## D022 vanadium trialuminide [#139], Strukturbericht D0_22
RPBE + Boltzmann transport results
remark: the same calculation in r2SCAN missed its lab check
electron-phonon resistivity at 295 K along [100]: 42.6 μΩ cm
phonon-limited electrical resistivity along c at 295 K: 28.0 μΩ cm
direction-averaged phonon-limited resistivity at 295 K: 36.3 μΩ cm

## titanium silicocarbide MAX phase
PBEsol + Boltzmann transport results
remark: the same calculation in r2SCAN missed its lab check
electron-phonon resistivity at 295 K along [100]: 14.1 μΩ cm
phonon-limited electrical resistivity along c at 295 K: 19.0 μΩ cm
direction-averaged phonon-limited resistivity at 295 K: 15.4 μΩ cm

## Pd2Si [P-62m]
r²SCAN + Boltzmann transport results
remark: this method missed its lab check; the phonons aren't converged
electron-phonon resistivity at 295 K along [100]: 24.6 μΩ cm
phonon-limited electrical resistivity along c at 295 K: 18.2 μΩ cm
direction-averaged phonon-limited resistivity at 295 K: 22.0 μΩ cm

## LiPd2Tl [#139]
RPBE + Boltzmann transport with electron-phonon scattering results
remark: the same calculation in r2SCAN missed its lab check
electron-phonon resistivity at 295 K along [100]: 9.25 μΩ cm
phonon-limited electrical resistivity along c at 295 K: 3.46 μΩ cm
phonon-limited electrical resistivity at 295 K from the direction-averaged conductivity: 5.94 μΩ cm
electron mean free path at 295 K, ρλ/ρ_ph: 21.0 nm